Simulation summary

At the PBEsol on r²SCAN+rVV10 geometries level, perovskite CaTiO3:C (1 C_Ti per 8 f.u.) (no residual stress, S.G. P1, a ≤ b ≤ c in the pseudocubic frame) (remark: not checked against measurements) shows an average BEC of C along a of 2.60 e, a mean C BEC along b of 1.89 e, a site-averaged BEC of C along c of 3.21 e, an average BEC of O along a of -2.71 e, a mean O BEC along b of -2.66 e and a site-averaged BEC of O along c of -2.72 e.